{"compound": "monoclinic Ge1 Ir8 Si7", "space_group": "Cm, monoclinic", "method": "WC", "D(E) averaged from about 0.4 eV below to about 0.4 eV above EF [states/eV per atom]": 0.447}
{"compound": "La3FeAl2O9", "space_group": "P4/mmm", "method": "r2SCAN meta-GGA", "D(E) averaged from about 0.4 eV below to about 0.4 eV above EF [states/eV per atom]": 0.169, "spin polarization P close to the Fermi level [%]": -55.17}
{"compound": "orthorhombic Nb1 O8 Ti2 W1", "space_group": "Immm, orthorhombic", "system": "+4.5% uniaxial strain parallel to [100]", "method": "GGA-PBEsol", "D(E) averaged from about 0.4 eV below to about 0.4 eV above EF [states/eV per atom]": 0.613, "E_strain [meV atom⁻¹]": 17.45, "applied uniaxial stress (σ > 0 for tension) [GPa]": 11.47}
{"compound": "RuMn3S8", "space_group": "R-3", "method": "GGA-PBE", "D(E) averaged from about 0.4 eV below to about 0.4 eV above EF [states/eV per atom]": 0.413, "spin polarization P close to the Fermi level [%]": -93.23, "largest local magnetic moment (spin contribution) [μB]": 1.090}
{"compound": "monoclinic Nb1 Se4 V1", "space_group": "P21/c, monoclinic", "method": "r2SCAN+D3(BJ)-ATM", "D(E) averaged from about 0.4 eV below to about 0.4 eV above EF [states/eV per atom]": 0.431, "spin polarization P close to the Fermi level [%]": 77.34, "largest local magnetic moment (spin contribution) [μB]": 1.826}
{"compound": "trigonal C4 Si3 Ta1", "space_group": "P3m1, trigonal", "system": "+1.6% uniaxial strain parallel to [11-20]", "method": "GFN1-xTB (tight binding)", "D(E) averaged from about 0.4 eV below to about 0.4 eV above EF [states/eV per atom]": 0.259}
{"compound": "monoclinic Ge4 Mo1 V1", "space_group": "P21/m, monoclinic", "system": "-1% uniaxial strain parallel to [100]", "method": "GGA-PBEsol", "D(E) averaged from about 0.4 eV below to about 0.4 eV above EF [states/eV per atom]": 0.431, "E_strain [meV atom⁻¹]": 1.142, "applied uniaxial stress (σ > 0 for tension) [GPa]": -2.252}
{"compound": "orthorhombic Ni1 Si1", "space_group": "Pnma, orthorhombic", "system": "in the TiSi lattice", "method": "GGA-PBEsol", "D(E) averaged from about 0.4 eV below to about 0.4 eV above EF [states/eV per atom]": 0.577}
{"compound": "monoclinic C2 N4 Nb5 Ta1", "space_group": "C2/m, monoclinic", "system": "+1.6% biaxial strain in (010), no Poisson relaxation", "method": "r2SCAN meta-GGA", "D(E) averaged from about 0.4 eV below to about 0.4 eV above EF [states/eV per atom]": 0.353, "E_strain [meV atom⁻¹]": 11.85, "mean in-plane normal stress in the tension-positive convention [GPa]": 10.63}
{"compound": "cubic BaFeO3", "space_group": "Pm-3m", "system": "spins ferromagnetic", "method": "r2SCAN meta-GGA", "D(E) averaged from about 0.4 eV below to about 0.4 eV above EF [states/eV per atom]": 0.166, "spin polarization P close to the Fermi level [%]": 32.21, "largest local magnetic moment (spin contribution) [μB]": 3.465}
{"compound": "Li6CoCl8 Suzuki phase", "system": "biaxial ε∥ = -0.8%, (111) plane", "method": "GGA-PBE", "remark": "doubtful: the average over energy may be far from the value at the Fermi level itself, and can even change the other way", "D(E) averaged from about 0.4 eV below to about 0.4 eV above EF [states/eV per atom]": 0.260, "spin polarization P close to the Fermi level [%]": -96.38}
{"compound": "monoclinic C6 Ta5 Ti1", "space_group": "C2/m, monoclinic", "system": "biaxial ε∥ = +2.4%, (001) plane", "method": "GGA-PBE", "D(E) averaged from about 0.4 eV below to about 0.4 eV above EF [states/eV per atom]": 0.313}
{"compound": "tetragonal Fe1 Mn1 Ni9 Pt1", "space_group": "P4mm, tetragonal", "method": "GGA-PBEsol", "D(E) averaged from about 0.4 eV below to about 0.4 eV above EF [states/eV per atom]": 1.139, "spin polarization P close to the Fermi level [%]": -34.52, "largest local magnetic moment (spin contribution) [μB]": 3.207}
{"compound": "monoclinic C3 Ge3 Pb1 Si5", "space_group": "Pm, monoclinic", "method": "DFT-LDA", "D(E) averaged from about 0.4 eV below to about 0.4 eV above EF [states/eV per atom]": 0.179}
{"compound": "tetragonal Fe2 Pd9 Pt1", "space_group": "P4/mmm, tetragonal", "system": "in the Fe2PtNi9 lattice", "method": "r2SCAN meta-GGA", "D(E) averaged from about 0.4 eV below to about 0.4 eV above EF [states/eV per atom]": 0.711, "spin polarization P close to the Fermi level [%]": -23.81, "largest local magnetic moment (spin contribution) [μB]": 3.211}
{"compound": "monoclinic B7 Ta6 W1", "space_group": "C2/m, monoclinic", "system": "in the Ta6WC7 lattice", "method": "DFT-LDA", "D(E) averaged from about 0.4 eV below to about 0.4 eV above EF [states/eV per atom]": 0.202}